According to r2SCAN meta-GGA, MnFe14Ga (Cmmm, orthorhombic) has a largest site-resolved magnetic moment of 3.17 μB, a μ0M of 2.41 T, a spin polarization ratio at the Fermi energy (absolute value) of 54 % and an E(lowest non-FM order) − E(FM) of 10 meV per magnetic atom.

At the r2SCAN meta-GGA level, Ti2Ir2Au2Al (Immm, orthorhombic) (remark: the magnetic order is undecided) shows a largest site-resolved magnetic moment of 0.22 μB, a μ0M of 0.06 T, a spin polarization ratio at the Fermi energy (absolute value) of 33 % and an E(lowest non-FM order) − E(FM) of 0.0 meV per magnetic atom.

At the r2SCAN+rVV10 level, Co3Se4 (P-3m1, trigonal) shows a largest site-resolved magnetic moment of 1.89 μB, a μ0M of 0.00 T, a spin polarization ratio at the Fermi energy (absolute value) of 0.00 % and an E(lowest non-FM order) − E(FM) of -44 meV per magnetic atom.

At the r2SCAN+rVV10 level, CsZr8W60Bi8 (Cmmm, orthorhombic) (remark: the magnetic order is undecided) shows a largest site-resolved magnetic moment of 0.57 μB, a μ0M of 0.02 T, a spin polarization ratio at the Fermi energy (absolute value) of 4 % and an E(lowest non-FM order) − E(FM) of 0.0 meV per magnetic atom.

At the r2SCAN+U level, Y3TiO6 (R-3, rhombohedral) (remark: the magnetic order is undecided) shows a largest site-resolved magnetic moment of 0.72 μB, a μ0M of 0.08 T and an E(lowest non-FM order) − E(FM) of 0.0 meV per magnetic atom.

At the r2SCAN meta-GGA level, Na7GdBe8AlO4(AsO4)7 (C2) (remark: the magnetic order is undecided) shows a largest site-resolved magnetic moment of 6.86 μB, a μ0M of 0.12 T and an E(lowest non-FM order) − E(FM) of 0.0 meV per magnetic atom.

At the r2SCAN+U level, NiCr3Ru4(BO3)8 (R-3, rhombohedral) (remark: the magnetic order is undecided) shows a largest site-resolved magnetic moment of 2.47 μB, a μ0M of 0.19 T and an E(lowest non-FM order) − E(FM) of -19 meV per magnetic atom.

At the r2SCAN meta-GGA level, GdAl31O48 (P1) (remark: the magnetic order is undecided) shows a largest site-resolved magnetic moment of 6.77 μB, a μ0M of 0.12 T and an E(lowest non-FM order) − E(FM) of 0.0 meV per magnetic atom.

According to r2SCAN+rVV10, KLa4Ti12Bi18 (C2/m) (remark: the magnetic order is undecided) has a largest site-resolved magnetic moment of 0.08 μB, a μ0M of 0.01 T and a spin polarization ratio at the Fermi energy (absolute value) of 1 %.

At the r2SCAN meta-GGA level, Mg2NiPt9 (P4/mmm, tetragonal) shows a largest site-resolved magnetic moment of 0.95 μB, a μ0M of 0.00 T, a spin polarization ratio at the Fermi energy (absolute value) of 0.00 % and an E(lowest non-FM order) − E(FM) of -47 meV per magnetic atom.

According to r2SCAN meta-GGA, V3Ag (P4/nmm) has a largest site-resolved magnetic moment of 1.71 μB, a μ0M of 0.00 T, a spin polarization ratio at the Fermi energy (absolute value) of 0.00 % and an E(lowest non-FM order) − E(FM) of -57 meV per magnetic atom.

According to HSE06 hybrid DFT, SrMn3InAl7Te16 (P1, triclinic) has a largest site-resolved magnetic moment of 4.52 μB and a μ0M of 0.00 T.

At the r2SCAN meta-GGA level, Na13Nb4O17 (P-1) (remark: the magnetic order is undecided) shows a largest site-resolved magnetic moment of 0.85 μB, a μ0M of 0.03 T and an E(lowest non-FM order) − E(FM) of 0.0 meV per magnetic atom.

At the r2SCAN meta-GGA level, CoIr2Al3 (P4/mmm, tetragonal) (remark: the magnetic order is undecided) shows a largest site-resolved magnetic moment of 0.74 μB, a μ0M of 0.00 T, a spin polarization ratio at the Fermi energy (absolute value) of 0.00 % and an E(lowest non-FM order) − E(FM) of -2 meV per magnetic atom.

According to r2SCAN meta-GGA, V2O3 (P2/c, monoclinic) has a largest site-resolved magnetic moment of 1.45 μB, a μ0M of 0.00 T and an E(lowest non-FM order) − E(FM) of -34 meV per magnetic atom. In the lab, V2O3 (phase not stated) shows an ordered moment of 1.2 μB (for V, antiferromagnetic insulating phase).

According to r2SCAN meta-GGA, Y4Rh3Pd9 (Pm-3m, cubic) has a largest site-resolved magnetic moment of 0.56 μB, a μ0M of 0.00 T, a spin polarization ratio at the Fermi energy (absolute value) of 0.00 % and an E(lowest non-FM order) − E(FM) of -5 meV per magnetic atom.